Formula & Space group & Functional & Remark & Orientationally averaged effective hole mass (harmonic average) [m0] \\
\hline
Ti$_{2}$Pt$_{2}$GeSi & R3m, No. 160 & rev-vdW-DF2 & - & 0.705 \\
Na2ZrF6 & P-62m & BLYP & doubtful & 6.035 \\
Pt$_{4}$SeS$_{3}$ & I$\bar{4}$2m, No. 121 & r²SCAN+rVV10 & doubtful & 0.472 \\
Ga5Al3Sb7As & Pm & TM & - & 0.116 \\